Simulation summary

| Crystal | Case | Functional | Remark | Cluster binding energy per atom vs. separated adatoms on the surface (positive = bound) [eV] | Energy required to detach a single atom from the cluster onto the bare surface as an isolated adatom [eV] | Eb = (E_slab + n E_atom − E_cluster/slab)/n [eV] | Energy cost of dividing into two surface-bound clusters with 3 and 2 atoms [eV] |
|---|---|---|---|---|---|---|---|
| Pd_5 on TiN(111) whose next N layer is fully replaced by NH | lowest form found, unreacted with the surface | r²SCAN+rVV10 | this method missed its lab check; an idealized termination | 1.03 | 1.45 | 2.53 | 2.68 |